Computed values

crystal; system; functional; remark; result
SiHBr3(ads) → SiBr3(ads) + H(ads) on Si-terminated tetragonal MoSi2(112); -; RPBE//rev-vdW-DF2; -; energy of the transition state relative to the gas-phase reactant 0.80 eV
elementary step RhCl(PF3)2* → RhCl(PF3)* + PF3* on Rh(111) at an Si precoverage of 10.2 nm⁻²; 1.57 nm² cell; RPBE//rev-vdW-DF2; "the surface itself rearranges; only an estimate, as no saddle converged"; energy of the transition state relative to the gas-phase reactant -1.81 eV
reaction Mo((CH3)3CN)2(N(CH3)2)2* → Mo(CH3C(CH2)(CH3)N)((CH3)3CN)(N(CH3)2)2* + H* on Mo(110) precovered with 14.3 Zn per nm²; 1.75 nm² cell; RPBE//rev-vdW-DF2; -; energy of the transition state relative to the gas-phase reactant 3.76 eV
reaction Ru(EtCp)(dmpd)* → Ru(CH3C(CH)CHC(CH2)CH3)(EtCp)* + H* on Ru(0001) precovered with 7.5 O per nm²; 1.59 nm² cell, dmpd: 2,4-dimethylpentadienyl; rev-vdW-DF2; "this method missed its lab check on clean surfaces' barriers; any barrier to entering the layer is left out"; energy of the transition state relative to the gas-phase reactant -0.83 eV
elementary step Al(C2H5)2Br* + * → Al(C2H5)2* + Br* on Al3Ti(110) with Al termination; -; RPBE//rev-vdW-DF2; "only an estimate, as no saddle converged; a reactant or product has no intact minimum"; energy of the transition state relative to the gas-phase reactant -0.26 eV
reaction C6H6* → cyclo[CCHCHCHCHCH]* + H* on Si-terminated C54-TiSi2(111) precovered with 18.4 Si per nm²; 1.36 nm² cell; optB88-vdW//rev-vdW-DF2; "the same calculation in rev-vdW-DF2 missed its lab check on clean surfaces' barriers; the surface itself rearranges; the layer rearranges into a lower form than its reference; the layer is metastable; only an estimate, as no saddle converged"; energy of the transition state relative to the gas-phase reactant -0.13 eV
the reaction WO2Cl2* → WOCl2* + O* on W(110); -; optB88-vdW//rev-vdW-DF2; "the same calculation in rev-vdW-DF2 missed its lab check; the saddle has no imaginary mode on a rigid slab; it probably has a faster way to split; further bonds break past the saddle"; energy of the transition state relative to the gas-phase reactant -3.78 eV
decomposition of SiH2Cl2* to SiHCl2* + H* on the Co/Si termination of CoSi(100) in the presence of preadsorbed cobalt (20.5 atoms/nm²); 1.17 nm² cell; rev-vdW-DF2; "this method missed its lab check on clean surfaces' barriers; the saddle is mainly another motion than the bond's breaking; further bonds break past the saddle"; energy of the transition state relative to the gas-phase reactant -0.59 eV
the reaction Ir(acac)3* → Ir(CH3C(O)CC(CH3)O)(acac)2* + H* on Ir(111) precovered with 1.9 acac per nm²; 1.61 nm² cell, acac: acetylacetonate; optB88-vdW//rev-vdW-DF2; "the same calculation in rev-vdW-DF2 missed its lab check on clean surfaces' barriers; the barrier may be too high, as the path starts above the reactants' lowest state; any barrier to entering the layer is left out"; energy of the transition state relative to the gas-phase reactant -0.23 eV
the reaction Ni(CH2CHCH2)(Cp)* → Ni(CH2CHCH)(Cp)* + H* on Al/Ni-terminated NiAl(110); -; RPBE//rev-vdW-DF2; -; energy of the transition state relative to the gas-phase reactant 1.57 eV
bond-breaking step that turns adsorbed AlFI2 into adsorbed AlFI plus iodine adatom on Al/Co-terminated CoAl(110); -; r²SCAN+rVV10//rev-vdW-DF2; "the same calculation in rev-vdW-DF2 missed its lab check; the slab's lower magnetic state isn't used"; energy of the transition state relative to the gas-phase reactant -3.65 eV
dissociation of SiI3N(C(CH3)(NCH3))(CH3)* into Me-amd* and SiI3* on Si-terminated CoSi2(111); Me-amd: N,N'-dimethylacetamidinate; rev-vdW-DF2; "this method missed its lab check; only an estimate, as no saddle converged"; energy of the transition state relative to the gas-phase reactant -0.18 eV
reaction Cu(P(CH3)3)(acac)* → Cu(CH3C(O)CHC(CH2)O)(P(CH3)3)* + H* on Al-terminated θ-CuAl2(001); acac: acetylacetonate; rev-vdW-DF2; "this method missed its lab check; a reactant or product has no intact minimum"; energy of the transition state relative to the gas-phase reactant -1.97 eV
Al(CH3)3* → Al(CH3)2* + CH3* on the Al/Sc-terminated Al3Sc(111) surface with 16.4 preadsorbed Al atoms/nm²; 1.16 nm² cell; r²SCAN+rVV10//rev-vdW-DF2; "the same calculation in rev-vdW-DF2 missed its lab check on clean surfaces' barriers; the surface itself rearranges; only an estimate, as no saddle converged"; "energy of the transition state relative to the gas-phase reactant -1.10 eV; energy of the transition state less that on the clean surface, both relative to the gas -0.11 eV"
elementary step AlH(CH3)2* → AlH(CH3)* + CH3* on IrAl(110) with mixed Al/Ir termination; -; RPBE//rev-vdW-DF2; it probably has a faster way to split; energy of the transition state relative to the gas-phase reactant -1.63 eV
cyclo[CH2CH2CH2CH2CH2CH2]* -> cyclo[CH2CH2CH2CH2CH2CH]* + H* on Si-terminated Mo3Si(110); -; RPBE//rev-vdW-DF2; the barrier may be too low, as DFT didn't follow the whole path; energy of the transition state relative to the gas-phase reactant 1.87 eV